RPBE predicts that intermetallic IrCoNiAl (No. 216) has a density of states within about 0.2 eV of the Fermi level of 0.750 states/eV per atom, a mean Fermi velocity of 2.609 10⁵ m/s, a spin polarisation near the Fermi level of -55.69 % and a largest spin moment on one atom of 1.402 μB.